First-principles data

formula & symmetry & theory & ΔH_f [eV/atom] \\
\hline
Cs3As & P63cm & r²SCAN+rVV10 & -0.5 \\
Co3Si & Fm-3m & DFT (r2SCAN) & -0.2 \\
CaSeO3·6H2O & R3 & r²SCAN+rVV10 & -1.3 \\
Cu8Ge2Si & Immm & DFT (r2SCAN) & 0.0 \\
Rb2Hg(HF2)F4 & C2/m & DFT (r2SCAN) & -2.1 \\
CsAuGa2 & Cmcm & DFT (r2SCAN) & -0.3 \\
Hg3PF6 & P-31m & DFT (r2SCAN) & -2.0 \\
CaAg2Sn3 & Immm & DFT (r2SCAN) & -0.2 \\
Rb3NaIrO4 & C2/c & DFT (r2SCAN) & -1.4 \\
NiAuBi4 & C2/c & r²SCAN+rVV10 & 0.1 \\
Co19Ge12 & P1 & DFT (r2SCAN) & 0.0 \\
SrCaZnIn & F-43m & DFT (r2SCAN) & -0.4 \\